* PdRh3Sr2Ge4 [No. 115], neutral Rh-on-Ge antisite (site 3 of 3), supercell size: 30 atoms: r²SCAN average outward movement of the atoms coordinating the defect site 0.053 angstrom, maximum displacement of a host atom from its unrelaxed position 0.184 angstrom
* (010)-oriented TbH2O2Cl surface [No. 11], 5.4 Å thick film: GGA-PBEsol (remark: not the ground state) electron affinity (EA) 4.5 eV
* (100)-oriented YLaO2Te surface [No. 107], 8.0 Å thick film: r²SCAN+rVV10 γ_surf 1.1 J/m^2
* (10-10)-oriented Ni2TiSi6 surface [No. 164], 6.4 Å thick film: GGA-PBEsol DOS within ~0.2 eV of EF 0.563 states/eV per atom
* Ta7Se12 [No. 12], Se-site Br (site 2 of 4), 1/24 substitution: PET-OMAD-S (machine-learned potential) (remark: doubtful: it includes the strain energy of another functional's geometry) substitution energy E_sub 0.7 eV
* Sn2Pb3S4Se [No. 44], neutral vacant Sn site (site 2 of 2), supercell size: 30 atoms: HISS calculated widest band gap in the vicinity of the Fermi level 0.364 eV, calculated E_LUMO − E_HOMO 0.364 eV
* CaSO4 [I41/a], Sr substituting for Ca, 1 in 8: r²SCAN a-axis length 4.875 angstrom, c 11.70 angstrom, average nearest-neighbor distance at the 8-coordinate dopant site 2.567 angstrom, relative variation of the volume per atom 1.644 %
* Ni5Pd4CoFe [No. 8]: MACE-MPA-0 (machine-learned potential) shear sound speed (polycrystalline) 2.765 km/s, θD^el 394.2 K